Computed values

crystal; space group; method; result
tetragonal AgZr2; P4/nmm, tetragonal; r²SCAN; "Zr 4d PDOS per atom integrated over occupied states 3.1; mean energy of the filled zirconium 4d states measured from the Fermi level -1.42 eV; Ag 4d PDOS per atom integrated over occupied states 9.7; mean energy of the filled silver 4d states measured from the Fermi level -5.42 eV"
monoclinic Br6LiRe; C2/m, monoclinic; r2SCAN+rVV10; "Re 5d PDOS per atom integrated over occupied states 5.1; mean energy of the filled rhenium 5d states measured from the Fermi level -3.43 eV; Br 4p PDOS per atom integrated over occupied states 5.3; mean energy of the filled bromine 4p states measured from the Fermi level -2.36 eV"
orthorhombic AlGa2Pd5; Pbam, orthorhombic; r²SCAN; "Al 3p PDOS per atom integrated over occupied states 2.1; mean energy of the filled aluminum 3p states measured from the Fermi level -4.15 eV"
RbPt2S3; R-3m; r²SCAN; "Rb 4p PDOS per atom integrated over occupied states 6.0; centre of gravity of the occupied Rb 4p states with respect to the top of the valence band -11.01 eV; Pt 5d PDOS per atom integrated over occupied states 8.6; centre of gravity of the occupied Pt 5d states with respect to the top of the valence band -2.66 eV; S 3p PDOS per atom integrated over occupied states 4.5; centre of gravity of the occupied S 3p states with respect to the top of the valence band -3.31 eV"
La3Cu2Ag; P4/mmm; r²SCAN; "Ag 4d PDOS per atom integrated over occupied states 9.7; mean energy of the filled silver 4d states measured from the Fermi level -5.10 eV"
tetragonal B4MgNi4; P42/n, tetragonal; r²SCAN; "Ni 3d PDOS per atom integrated over occupied states 8.7; mean energy of the filled nickel 3d states measured from the Fermi level -3.09 eV; B 2p PDOS per atom integrated over occupied states 2.8; mean energy of the filled boron 2p states measured from the Fermi level -5.06 eV"
rhombohedral AgAlZn2; R-3m, rhombohedral; r²SCAN; "Ag 4d PDOS per atom integrated over occupied states 9.9; mean energy of the filled silver 4d states measured from the Fermi level -5.29 eV; Zn 3d PDOS per atom integrated over occupied states 10; mean energy of the filled zinc 3d states measured from the Fermi level -7.78 eV; Al 3p PDOS per atom integrated over occupied states 2.7; mean energy of the filled aluminum 3p states measured from the Fermi level -4.39 eV"
triclinic Au5In4Mg; P1, triclinic; r²SCAN; "Au 5d PDOS per atom integrated over occupied states 9.7; mean energy of the filled gold 5d states measured from the Fermi level -4.87 eV; In 5s PDOS per atom integrated over occupied states 1.4; mean energy of the filled indium 5s states measured from the Fermi level -5.33 eV; In 5p PDOS per atom integrated over occupied states 2.1; mean energy of the filled indium 5p states measured from the Fermi level -3.77 eV"
monoclinic Br6CoCu4F; Cm, monoclinic; r2SCAN+U; "F 2p PDOS per atom integrated over occupied states 5.7; mean energy of the filled fluorine 2p states measured from the Fermi level -5.92 eV"
FeRh4CuIn2; P4/mmm; r²SCAN; "Fe 3d PDOS per atom integrated over occupied states 6.3; mean energy of the filled iron 3d states measured from the Fermi level -3.87 eV; Rh 4d PDOS per atom integrated over occupied states 8.5; mean energy of the filled rhodium 4d states measured from the Fermi level -2.25 eV; Cu 3d PDOS per atom integrated over occupied states 9.7; mean energy of the filled copper 3d states measured from the Fermi level -2.19 eV"
LiCuCoF6; P42nm; r2SCAN+U; "Cu 3d PDOS per atom integrated over occupied states 9.1; centre of gravity of the occupied Cu 3d states with respect to the top of the valence band -2.88 eV; Co 3d PDOS per atom integrated over occupied states 6.6; centre of gravity of the occupied Co 3d states with respect to the top of the valence band -5.04 eV; F 2p PDOS per atom integrated over occupied states 5.7; centre of gravity of the occupied F 2p states with respect to the top of the valence band -3.05 eV"
huntite-type B4Cr3GdO12; -; r2SCAN+U; "Gd 5d PDOS per atom integrated over occupied states 1.1; centre of gravity of the occupied Gd 5d states with respect to the top of the valence band -4.05 eV; Gd 4f PDOS per atom integrated over occupied states 7.1; centre of gravity of the occupied Gd 4f states with respect to the top of the valence band -3.69 eV; Cr 3d PDOS per atom integrated over occupied states 4.0; centre of gravity of the occupied Cr 3d states with respect to the top of the valence band -2.25 eV"